Calculated properties

Within WC, Ca substituting for Ba in BaZn2 in Imma (1 in 8) (remark: doubtful: it includes the strain energy of another functional's geometry) is found to have a substitution energy E<sub>sub</sub> of -0.56 eV.
Sb substituting for Bi (3-fold site) in Bi4As3 in R-3m (1 in 16) was studied in r2SCAN+SOC (remark: doubtful: it includes the strain energy of another functional's geometry), where its substitution energy E<sub>sub</sub> equals 0.11 eV.
Within r2SCAN+SOC, a Lu<sub>Nb</sub> center in A15 Nb<sub>3</sub>Au (1 in every 24 substituted) (remark: doubtful: it includes the strain energy of another functional's geometry) is found to have a substitution energy E<sub>sub</sub> of -0.10 eV.
Within DFT-r2SCAN, an Al<sub>Mg</sub> center (9-fold site) in monoclinic Mg<sub>2</sub>AuGa<sub>2</sub> in C2/m (1 in every 12 substituted) is found to have a substitution energy E<sub>sub</sub> of 0.64 eV.
A Si<sub>C</sub> center (site 2 of 2) in monoclinic Hf<sub>5</sub>Ga<sub>2</sub>C<sub>3</sub> in C2/m (1 in every 9 substituted) was studied in DFT-PBEsol, where its substitution energy E<sub>sub</sub> equals 2.98 eV.
Within DFT-PBEsol, Ag substituting for Ti in TiSi2 in P3212 (1 in 9) is found to have a substitution energy E<sub>sub</sub> of 3.04 eV.
Within DFT-HSE06, S substituting for O (site 1 of 2) in hexagonal BaTiO3 in P63/mmc (1 in 18) is found to have a substitution energy E<sub>sub</sub> of 3.47 eV.
Ga substituting for Mg in MgO in Fm-3m (1 in 16) was studied in DFT-r2SCAN, where its substitution energy E<sub>sub</sub> equals 5.19 eV.
A Fe<sub>Mn</sub> center in tetragonal Sc<sub>2</sub>TiMnSi<sub>2</sub> in P-4m2 (1 in every 4 substituted) was studied in DFT-r2SCAN (remark: doubtful), where its substitution energy E<sub>sub</sub> equals 0.27 eV.
A Zn<sub>Cd</sub> center (site 2 of 2) in rhombohedral Cd<sub>2</sub>HgSe<sub>3</sub> in R3 (1 in every 8 substituted) was studied in DFT-r2SCAN, where its substitution energy E<sub>sub</sub> equals -0.09 eV.
Within r2SCAN+SOC, Sc substituting for Ti (14-fold site) in Ti10Sn7 in P-31m (1 in 20) is found to have a substitution energy E<sub>sub</sub> of -0.10 eV.
A Pb<sub>Ti</sub> center in cubic Ti<sub>3</sub>Pt in Pm-3n (1 in every 24 substituted) was studied in DFT-r2SCAN, where its substitution energy E<sub>sub</sub> equals 1.12 eV.
Within DFT-HSE06, Ni substituting for Cu (3-fold site) in Ba3Cu4Sb4 in P-1 (1 in 12) (remark: doubtful) is found to have a substitution energy E<sub>sub</sub> of 0.08 eV.
Si substituting for Al in SrGa3Al4 in P4/mmm (1 in 16) was studied in DFT-r2SCAN (remark: doubtful), where its substitution energy E<sub>sub</sub> equals 0.73 eV.
A Bi<sub>Sb</sub> center (site 1 of 2) in tetragonal Sr<sub>8</sub>Sb<sub>5</sub>Te in I-4 (1 in every 10 substituted) was studied in DFT-PBEsol, where its substitution energy E<sub>sub</sub> equals 0.27 eV.
An Al<sub>Sn</sub> center in trigonal Pd<sub>2</sub>AuSnSb in P3m1 (1 in every 6 substituted) was studied in mBEEF (remark: doubtful: it includes the strain energy of another functional's geometry), where its substitution energy E<sub>sub</sub> equals -0.99 eV.
Within r2SCAN+rVV10, an Ag<sub>Ge</sub> center in Heusler MnCo<sub>2</sub>Ge (1 in every 8 substituted) is found to have a substitution energy E<sub>sub</sub> of 3.08 eV.
Within DFT-HSE06, a Cd<sub>Zr</sub> center in orthorhombic perovskite CaZrO<sub>3</sub> (1 in every 8 substituted) is found to have a substitution energy E<sub>sub</sub> of 11.99 eV.
Within DFT-PBEsol, a Bi<sub>S</sub> center (site 2 of 2) in a sheet of Sn<sub>3</sub>S<sub>5</sub>Se (1 in every 20 substituted) is found to have a substitution energy E<sub>sub</sub> of 2.24 eV.
A Te<sub>Cl</sub> center in orthorhombic Ag<sub>2</sub>ClF<sub>2</sub> in Fddd (1 in every 6 substituted) was studied in DFT-PBEsol, where its substitution energy E<sub>sub</sub> equals 0.67 eV.
A P<sub>N</sub> center (site 2 of 4) in monoclinic Ga<sub>5</sub>AlN<sub>4</sub>As<sub>2</sub> in Cm (1 in every 12 substituted) was studied in DFT-r2SCAN, where its substitution energy E<sub>sub</sub> equals -0.32 eV.
As substituting for Sn in Ba2SnBiO6 in Fm-3m (1 in 4) was studied in DFT-PBEsol (remark: doubtful), where its substitution energy E<sub>sub</sub> equals 0.80 eV.
A Sn<sub>Fe</sub> center in cubic FeSi in Pm-3m (1 in every 16 substituted) was studied in DFT-r2SCAN, where its substitution energy E<sub>sub</sub> equals 7.30 eV.
Within r2SCAN+SOC, a Te<sub>As</sub> center in trigonal Li<sub>2</sub>ThAs<sub>2</sub> in P-3m1 (1 in every 18 substituted) (remark: doubtful: it includes the strain energy of another functional's geometry) is found to have a substitution energy E<sub>sub</sub> of 0.25 eV.
Ge substituting for Mg in bridgmanite (MgSiO3) in Pnma (1 in 8) was studied in DFT-r2SCAN, where its substitution energy E<sub>sub</sub> equals 6.22 eV.
Within SevenNet-0 (machine-learned potential), As substituting for Al in TiCu2Al in Fm-3m (1 in 8) is found to have a substitution energy E<sub>sub</sub> of 0.63 eV.
Within DFT-r2SCAN, a Zn<sub>Ti</sub> center in β-Al<sub>2</sub>TiO<sub>5</sub> in Cmcm (1 in every 6 substituted) is found to have a substitution energy E<sub>sub</sub> of 9.39 eV.
Within DFT (LDA), Hf substituting for Pu in PuZn2 in Fd-3m (1 in 8) (remark: doubtful: it includes the strain energy of another functional's geometry) is found to have a substitution energy E<sub>sub</sub> of 0.06 eV.
A Cl<sub>F</sub> center in hexagonal LaSF in P-6m2 (1 in every 18 substituted) was studied in WC (remark: doubtful: it includes the strain energy of another functional's geometry), where its substitution energy E<sub>sub</sub> equals 3.91 eV.
A Cu<sub>Si</sub> center in hexagonal diamond Si (1 in every 72 substituted) was studied in SevenNet-0 (machine-learned potential), where its substitution energy E<sub>sub</sub> equals 0.77 eV.
A S<sub>As</sub> center in triclinic CdSnGePAs in P1 (1 in every 7 substituted) was studied in DFT-HSE06, where its substitution energy E<sub>sub</sub> equals -0.15 eV.
Within r2SCAN+D4+SOC, a Na<sub>Sr</sub> center in monoclinic Sr<sub>2</sub>AgAuO<sub>4</sub> in C2/m (1 in every 6 substituted) is found to have a substitution energy E<sub>sub</sub> of 4.12 eV.